DFT results

α-cristobalite SiO2(101) with 4.9 Cl per nm², etch step (*O)3SiCl + Cl2(g) → (*O)2SiCl2 + *OCl (Cl2 breaking the Si-O back bond), 1.63 nm² cell; r2SCAN+rVV10; length of the newly formed Si–Cl bond in the product: 2.05 Å; length of the newly formed O–Cl bond in the product: 1.69 Å
Si3H8 on the PF3-modified Mo3Si(110) slab (silicon termination, initial PF3 surface density 3.7 per nm²), supercell area of 1.35 nm²; rev-vdW-DF2 (remark: the layer rearranges into a higher form than its reference, and a lower one may exist); net Bader charge of the adsorbate: -0.24 e; work function change upon adsorption, ΔΦ: -0.32 eV; highest-frequency harmonic mode of the adsorbate: 2161 cm⁻¹
breaking of the Si-O bond of Si(NH2)(OH)2-OSiH3 by HF together with H3PO4 in water (silicon oxynitride cluster model), extra explicit H2O: 3, etchant: 1 mol/L, preassociated, mechanism: associative; LC-ωPBE-D3(BJ)/SMD//B3LYP-D4 (remark: this method missed its lab check; the change with temperature is unreliable; probably overstates the barrier, as another protonated group would leave first); log10 of the reaction rate per bond in 1/s from the Eyring equation at 80 °C with the preassociated etchant complex at 1 M: 3.1; log10 of the reaction rate per bond in 1/s from the Eyring equation at 160 °C with the preassociated etchant complex at 1 M: 5.0
MoI4 adsorbed on CO-precovered Mo(110) with 10.7 CO per nm², supercell area of 1.12 nm²; rev-vdW-DF2 (remark: an adsorbed state may be short-lived; it may split as it lands; a ligand has nearly left the adsorbed molecule); net Bader charge of the adsorbate: 0.74 e; work function change upon adsorption, ΔΦ: -1.05 eV; highest-frequency harmonic mode of the adsorbate: 272 cm⁻¹
isolated TiO2(101) slab of 6 cation layers cleaved from bulk anatase (I41/amd), 2×1 in-plane supercell, bare slab, 1 Ta replacing Ti plus 1 N replacing O in a 39 Å² cell, dopants in the topmost cation layer; PBEsol on r2SCAN+rVV10 geometries (remark: not checked against measurements); solution energy (taking up monoclinic TaON and giving off rutile TiO2): 0.292 eV per Ta; vacuum-level offset of the doped film minus that of the undoped film (dopant-side face relative to the opposite face): -0.08 eV
distorted, bare (100) slab of cubic TaN, N atom (bonded to H and 2 C, and to Ta of the surface) of intact adsorbed HNMe2, coverage = 0.65/nm2; RPBE ΔSCF on r2SCAN+rVV10 geometries (remark: not checked against measurements; the thin slab distorts; the surface is metastable, as it has a lower form; the slab is probably too thin, so it may be 0.4 eV off); core-level N 1s binding-energy shift (relative to N bonded to H and 2 C in gaseous HNMe2, after adding the adsorbate-free surface's work function): -0.52 eV
an N vacancy with added 2 H near the interface of pseudomorphic Al0.25Ga0.75N on GaN(0001), 1.0 Å into the Al0.25Ga0.75N from interface 1, the Ga face, (0001), of GaN against Al0.25Ga0.75N; HSE06 (remark: one site in one model); net magnetic moment (spin only) in charge state +1: 0.00 Bohr magnetons
protolytic elimination of HF from SiF4 + CH3CH2OH to form SiF3OCH2CH3 in the gas phase; ωB97M-V//ωB97X-D3(BJ); κ_Eck at 100 °C for the highest-lying TS: 1.5; κ_Eck at 200 °C for the highest-lying TS: 1.3; κ_Eck at 300 °C for the highest-lying TS: 1.2; κ_Eck at 400 °C for the highest-lying TS: 1.1